Within HSE06+rVV10 on r2SCAN+rVV10 geometries, one indium atom on an unsupported 1H-MoTe2 monolayer with a pair of tellurium vacancies stacked directly above one another in the two faces (remark: the same calculation in r2SCAN+rVV10 missed its lab check) is found to have an E_ads at the most favorable site, referenced to the isolated atom, positive for binding of 3.53 eV and a relative energy of the deepest site (zero: adatom on pristine sheet) of -2.08 eV.
The Si-H pair (Si on Cu's site and interstitial H) in cubic Cu in Fm-3m, cubic (supercell, N_sites = 108) was studied in RPBE on rescaled r2SCAN geometries (remark: not checked against measurements), where its binding energy of the lowest-energy configuration found (positive = attractive) equals 0.001 eV.
one H atom on free-standing pristine monolayer h-BN was studied in RPBE-D3(0) on r2SCAN+rVV10 geometries (remark: barely checked against measurements), where its adsorption energy E_ads at the most favourable site (referenced to the free atom, positive means bound) equals 0.05 eV and its energy relative to ½ H2 (at its deepest site) equals 2.23 eV.
The O-O pair (interstitial O) in cubic Rh in Fm-3m, cubic (supercell, N_sites = 108) was studied in PBEsol on rescaled r2SCAN geometries (remark: not checked against measurements; the interaction reaches far, so further shells and periodic images may matter), where its binding energy of the lowest-energy configuration found (positive = attractive) equals 0.294 eV.
Within r2SCAN+rVV10 on rev-vdW-DF2 geometries, lone Cs atom on a substrate-free pristine 1H-TaS2 single layer (remark: this method missed its lab check; noisy, as this method makes the sheet falsely magnetic) is found to have an E_ads at the most favorable site, referenced to the isolated atom, positive for binding of 3.72 eV and a saddle-point energy for permeation relative to the free atom of 9.30 eV.
one Au atom adsorbed on 4% biaxially tensile-strained free-standing pristine monolayer 1H-WSe2 was studied in r2SCAN+rVV10 (remark: this method missed its lab check), where its E_ads at the most favorable site, referenced to the isolated atom, positive for binding equals 0.98 eV, its saddle-point energy for permeation relative to the free atom equals 1.07 eV, its energy relative to bulk Au at its deepest site equals 2.84 eV and its formation energy of the pass-through transition state, referenced to bulk Au equals 4.88 eV.
The Si-O pair (Si on Al's site and interstitial O) in Al in Fm-3m (108-site supercell, 1.88 Å apart, sharing no host neighbours, O beside 3 Al) was studied in PBEsol on rescaled r2SCAN geometries (remark: not checked against measurements; takes r2SCAN's k-mesh correction, which is too large for this functional), where its binding energy (positive for attraction) equals -0.413 eV.
one Sc atom on unsupported monolayer h-BN with one missing N atom was studied in RPBE on r2SCAN+rVV10 geometries (remark: the same calculation in r2SCAN+rVV10 missed its lab check; a lower state that displaces an atom of the sheet isn't counted), where its E_ads at the most favorable site, referenced to the isolated atom, positive for binding equals 1.82 eV and its relative energy of the deepest site (zero: adatom on pristine sheet) equals -1.88 eV.